DFT results

According to DFT-r2SCAN, intermetallic Pd$_{2}$AgCd (space group #139) has a volume of 16.4 Å³ per atom.